monoclinic ZrO2 in P21/c, Al on Zr's site next to Ta on Zr's site, in its lowest form at each charge by DFT-r2SCAN (remark: not checked against measurements) → relaxation volume in charge state 0 -8.4 Å^3, dE_f/dε for biaxial strain in the (001) plane, tension positive, q = 0 265 meV/%, strain derivative of the defect formation energy under uniaxial tension along [100], charge state 0 49 meV/%
α-quartz silicon dioxide in P3_221, pair made of Sn at the Si position and the K interstitial (Sn_Si–K_i), in its lowest form at each charge by DFT-r2SCAN (remark: depends on the cell's size; not checked against measurements) → relaxation volume ΔV_rel of the +1 charge state, Fermi energy at the valence band edge 41.8 Å^3, relaxation volume at charge +1, Fermi level at the bottom of the conduction band 56.7 Å^3, sensitivity of the defect formation energy to biaxial tensile strain in the (001) plane, charge state +1, electron chemical potential at the VBM -179 meV/%, rate of change of the formation energy with uniaxial-stress tensile strain along [100], q = +1, Fermi energy at the valence band edge, lowest value over orientations -109 meV/%, maximum strain derivative of the defect formation energy over orientations, uniaxial tension along [100], charge state +1, Fermi level at the VBM -21 meV/%
β-trisilicon tetranitride, pair made of Hf at the Si position and Hf at the Si position (Hf_Si–Hf_Si), in its lowest form at each charge by DFT-r2SCAN (remark: not checked against measurements) → relaxation volume ΔV_rel of the -1 charge state, Fermi energy at the valence band edge 25.3 Å^3, relaxation volume at charge -1, Fermi level at the bottom of the conduction band 22.9 Å^3
bixbyite indium sesquioxide, pair made of Mg at the In position and N at the O position (Mg_In–N_O), in its lowest form at each charge by DFT-r2SCAN (remark: the pair may not be bound; not checked against measurements) → relaxation volume ΔV_rel of the -1 charge state, Fermi energy at the valence band edge -1.3 Å^3, relaxation volume at charge -1, Fermi level at the bottom of the conduction band -6.7 Å^3
tantalum disilicide in P6_222, N at a vacancy trap on the Ta sublattice, N next to 4 Si by DFT-r2SCAN (remark: rough, from a coarse k-mesh) → V_rel -0.7 Å^3
zinc blende cadmium(II) telluride in F-43m, cadmium divacancy (V_Cd–V_Cd), in its lowest form at each charge by DD-r2SCAN (remark: the pair may not be bound; not checked against measurements) → relaxation volume ΔV_rel of the -3 charge state, Fermi energy at the valence band edge -49.2 Å^3, relaxation volume at charge -3, Fermi level at the bottom of the conduction band -89.4 Å^3, lower bound over defect orientations of the formation energy change per unit tensile biaxial strain in the (001) plane, charge -3, Fermi level at VBM 80 meV/%, maximum dE_f/dε over defect orientations for biaxial tensile strain in the (001) plane, q = -3, EF at the VBM 94 meV/%, rate of change of the formation energy with uniaxial-stress tensile strain along [110], q = -3, Fermi energy at the valence band edge, lowest value over orientations 33 meV/%, maximum strain derivative of the defect formation energy over orientations, uniaxial tension along [110], charge state -3, Fermi level at the VBM 61 meV/%
zinc blende gallium(III) antimonide, pair made of a Ga-on-Sb antisite defect and Te at the Sb position (Ga_Sb–Te_Sb), in its lowest form at each charge by DD-r2SCAN (remark: not checked against measurements) → relaxation volume ΔV_rel of the -1 charge state, Fermi energy at the valence band edge -5.2 Å^3, relaxation volume at charge -1, Fermi level at the bottom of the conduction band -28.4 Å^3, lower bound over defect orientations of the formation energy change per unit tensile biaxial strain in the (001) plane, charge -1, Fermi level at VBM 19 meV/%, maximum dE_f/dε over defect orientations for biaxial tensile strain in the (001) plane, q = -1, EF at the VBM 24 meV/%, rate of change of the formation energy with uniaxial-stress tensile strain along [110], q = -1, Fermi energy at the valence band edge, lowest value over orientations 8 meV/%, maximum strain derivative of the defect formation energy over orientations, uniaxial tension along [110], charge state -1, Fermi level at the VBM 11 meV/%
monoclinic hafnium dioxide in P2_1/c, pair made of Al at the Hf position and Ta at the Hf position (Al_Hf–Ta_Hf), in its lowest form at each charge by DFT-HSE06 (remark: not checked against measurements) → relaxation volume in charge state 0 -8.4 Å^3, dE_f/dε for biaxial strain in the (001) plane, tension positive, q = 0 250 meV/%, strain derivative of the defect formation energy under uniaxial tension along [100], charge state 0 61 meV/%
wurtzite GaN in P63mc, Mn on Ga's site next to interstitial N, in its lowest form at each charge by DD-r2SCAN (remark: not checked against measurements) → relaxation volume ΔV_rel of the -1 charge state, Fermi energy at the valence band edge 11.6 Å^3, relaxation volume at charge -1, Fermi level at the bottom of the conduction band 5.5 Å^3, sensitivity of the defect formation energy to biaxial tensile strain in the (001) plane, charge state -1, electron chemical potential at the VBM -236 meV/%, rate of change of the formation energy with uniaxial-stress tensile strain along [100], q = -1, Fermi energy at the valence band edge, lowest value over orientations -104 meV/%, maximum strain derivative of the defect formation energy over orientations, uniaxial tension along [100], charge state -1, Fermi level at the VBM -67 meV/%
zinc blende aluminium arsenide in F-43m, pair made of Si at the Al position and a vacancy on the As sublattice (Si_Al–V_As), in its lowest form at each charge by DD-r2SCAN (remark: the pair may not be bound; not checked against measurements) → relaxation volume ΔV_rel of the +2 charge state, Fermi energy at the valence band edge -0.6 Å^3, relaxation volume at charge +2, Fermi level at the bottom of the conduction band -6.4 Å^3, sensitivity of the defect formation energy to biaxial tensile strain in the (001) plane, charge state +2, electron chemical potential at the VBM 3 meV/%, rate of change of the formation energy with uniaxial-stress tensile strain along [110], q = +2, Fermi energy at the valence band edge, lowest value over orientations 0 meV/%, maximum strain derivative of the defect formation energy over orientations, uniaxial tension along [110], charge state +2, Fermi level at the VBM 3 meV/%
magnesia in Fm-3m, pair made of N at the O position and Na at the Mg position (N_O–Na_Mg), in its lowest form at each charge by DD-r2SCAN (remark: not checked against measurements) → relaxation volume ΔV_rel of the +3 charge state, Fermi energy at the valence band edge 24.2 Å^3, relaxation volume at charge +3, Fermi level at the bottom of the conduction band 55.3 Å^3
rutile germanium oxide in P4_2/mnm, pair made of Sb at the Ge position and a vacancy on the Ge sublattice (Sb_Ge–V_Ge), in its lowest form at each charge by DFT-HSE06 (remark: not checked against measurements) → relaxation volume ΔV_rel of the -3 charge state, Fermi energy at the valence band edge 14.0 Å^3, relaxation volume at charge -3, Fermi level at the bottom of the conduction band -11.4 Å^3, sensitivity of the defect formation energy to biaxial tensile strain in the (001) plane, charge state -3, electron chemical potential at the VBM -359 meV/%, ∂E_form/∂ε for [100] uniaxial loading with free lateral relaxation, tensile strain positive, charge -3, Fermi energy at the VBM -99 meV/%